α-cristobalite SiO₂(101) surface with 4.9 single silanols/nm², etch step (*O)Si(CH3)3 + HF(g) + H2O(g) → *OH + H2O(g) + SiF(CH3)3(g) (HF breaking the last Si-O back bond, with H2O as the proton's relay), lateral cell size: 1.63 nm² by r2SCAN+rVV10 → ν_imag(TS) (lower bound) 455 1/cm
hydroxylated m-ZrO₂(1̄11), 2.3 terminal OH, 2.3 bridging OH and 2.3 H₂O nm⁻², etch step HF(g) → F (on 1 Zr) + H (on 1 O) (HF splitting its H-F bond, starting over Zr and O), lateral cell size: 1.33 nm² by r2SCAN+rVV10 (remark: so low a frequency is only rough) → ν_imag(TS) (lower bound) 89 1/cm